Computed values

| Compound | Symmetry | System | Theory | Remark | Result |
|---|---|---|---|---|---|
| tetragonal NbTiGe(001) slab | No. 139 | t_film = 14.2 Å | r2SCAN | - | electronic density of states near the Fermi level (within about 0.2 eV) 0.725 states/eV per atom |
| cubic Zn2CuRu(110) slab | No. 225 | t_film = 4.2 Å | r2SCAN | - | electronic density of states near the Fermi level (within about 0.2 eV) 0.665 states/eV per atom |
| tetragonal CdZr | No. 129 | - | LDA | - | electronic density of states near the Fermi level (within about 0.2 eV) 0.728 states/eV per atom; Fermi velocity averaged over the Fermi surface 3.915 10⁵ m/s |
| tetragonal RuV7(100) slab | No. 139 | t_film = 10.5 Å | HSE06 | - | electronic density of states near the Fermi level (within about 0.2 eV) 0.817 states/eV per atom |
| hexagonal AlPt2Y(10-10) slab | No. 194 | t_film = 11.2 Å | LDA | doubtful | electronic density of states near the Fermi level (within about 0.2 eV) 0.526 states/eV per atom |
| tetragonal Ru3W(100) slab | No. 139 | t_film = 3.8 Å | r2SCAN | - | electronic density of states near the Fermi level (within about 0.2 eV) 1.442 states/eV per atom |
| orthorhombic CuPtFe(100) slab | No. 44 | t_film = 4.0 Å | PBEsol | - | electronic density of states near the Fermi level (within about 0.2 eV) 0.909 states/eV per atom; spin polarization P close to the Fermi level -63.64 % |
| ordered Sr0.5Ca0.5Ag | - | (110) thin film, roughly 11 Å in thickness, outermost Ca sites occupied by Ba | PBEsol | - | electronic density of states near the Fermi level (within about 0.2 eV) 0.830 states/eV per atom |
| CsCl-type HgCa(110) slab | No. 221 | t_film = 15.8 Å | WC | - | electronic density of states near the Fermi level (within about 0.2 eV) 0.655 states/eV per atom |
| Zn2Pt3 | - | (0001) thin film, around 11 Å thick, {111} surface in the parent cubic setting, substitutional Ir on the outermost Pt sites | LDA | - | electronic density of states near the Fermi level (within about 0.2 eV) 0.785 states/eV per atom |
| monoclinic Zr3Ni2Ge4(010) slab | No. 12 | t_film = 8.0 Å | r2SCAN | - | electronic density of states near the Fermi level (within about 0.2 eV) 0.464 states/eV per atom |
| B2 VRu | Pm-3m | - | HSE12s | - | electronic density of states near the Fermi level (within about 0.2 eV) 1.261 states/eV per atom; Fermi velocity averaged over the Fermi surface 3.902 10⁵ m/s |